According to mBEEF, the (110) surface of chalcopyrite GaAlAs2 in I-42d (6.0 Å film) has a VBM depth below vacuum of 5.65 eV. According to r2SCAN+rVV10, the (001) surface of NaCdAs in Pnma (8.0 Å film) has a conduction band minimum below the vacuum level of 2.85 eV.